Simulation summary

orthorhombic Fe₂VB₂ (Pmmn, orthorhombic); r²SCAN (remark: the magnetic order is undecided); net spin moment 1.01 μB per atom
PbFCl-type SrIF; rev-vdW-DF2; net spin moment 0.00 μB per atom
Ti2OTe2 (I4/mmm); r²SCAN; net spin moment 0.00 μB per atom
orthorhombic FeRb₂O₄ (Pnma, orthorhombic); r²SCAN; net spin moment 0.00 μB per atom
cubic AlMo₆Ge (Pm3̄, cubic); GGA-PBE; net spin moment 0.00 μB per atom
tetragonal MnSrH₈ (P4₂/nmc, tetragonal); GGA-PBE; net spin moment 0.00 μB per atom
Fe6ZnInN2 (R-3m); r²SCAN; net spin moment 0.03 μB per atom
trigonal Au₃KS₂ (P3̄m1, trigonal); HSE06; net spin moment 0.00 μB per atom
hexagonal Mn₆LiGe₄Si₂ (P6/mmm, hexagonal); GGA-PBE; net spin moment 0.94 μB per atom
CuAuF7 (Imma); GGA-PBE; net spin moment 0.00 μB per atom
CrMn5C2 (Pmn21); GGA-PBE; net spin moment 0.00 μB per atom
tetragonal AlCoSi (P4/nmm, tetragonal); r²SCAN; net spin moment 0.00 μB per atom
monoclinic CrNa₂H₂F₈ (C2/m, monoclinic); r²SCAN+U (remark: the magnetic order is undecided); net spin moment 0.15 μB per atom
Sr2FeOsO6 (I4/m); r²SCAN; net spin moment 0.00 μB per atom
Cs10Br3Cl7 (Cmmm); GGA-PBE; net spin moment 0.00 μB per atom
PbSeO3 (Ama2); GGA-PBE; net spin moment 0.00 μB per atom
Mn2Co (I4/mmm); r²SCAN; net spin moment 0.00 μB per atom
orthorhombic Pt₂Ir₂Ta₃Sc (Pmmm, orthorhombic); GGA-PBE; net spin moment 0.00 μB per atom
inverse spinel Ga₂CuO₄ (Imma, orthorhombic); r²SCAN; net spin moment 0.00 μB per atom
Pd3In7 (Im-3m); GGA-PBE; net spin moment 0.00 μB per atom
rhombohedral AgPt₂Re (R3̄m, rhombohedral); r²SCAN; net spin moment 0.00 μB per atom
tetragonal MgRb₂GeTe₄ (I4̄2m, tetragonal); r²SCAN+rVV10; net spin moment 0.00 μB per atom
monoclinic TlSbF₆ (C2, monoclinic); r²SCAN; net spin moment 0.00 μB per atom
monoclinic RhCu₂LiCl₆ (C2, monoclinic); r²SCAN+rVV10; net spin moment 0.00 μB per atom